{"formula": "Ba2Mn2Zn2As2Te3", "sg": "No. 119", "xc": "hybrid DFT (HSE06)", "theoretical bandgap [eV]": 1.4}